DFT results

According to r2SCAN+rVV10, the short-circuited TiN(111)/wz-Al0.67Sc0.33N(0001)/TiN(111) heterostructure with each electrode terminated by its Ti plane (8 cation planes thick, ordered alloy with zigzag chains of the rarer cation, rock-salt TiN strained to fit the film, single domain, with 1/3 O added for each outermost cation at its top interface, polarized toward the top interface, at the interface that the polarization points away from) (remark: not checked against measurements; the electrode is strained by up to 5.6%) has a number of contacts from film N to electrode Ti, normalized by interface area of 25.3 per nm², a minimum d(N–Ti) across the interface (film N, electrode Ti) of 2.22 Å, an avg. contact length, film N to electrode Ti of 2.30 Å, a number of contacts from film Al to electrode Ti, normalized by interface area of 14.5 per nm², a minimum d(Al–Ti) across the interface (film Al, electrode Ti) of 2.63 Å and an avg. contact length, film Al to electrode Ti of 2.87 Å.